When BNB/Mo(321) is calculated with rev-vdW-DF2, the shortest B-Mo distance (adsorbate B, surface Mo) is 2.19 angstrom, the shortest N-Mo distance (adsorbate N, surface Mo) is 2.17 angstrom and the r_max(B–N), adsorbate-internal bonds is 1.50 angstrom.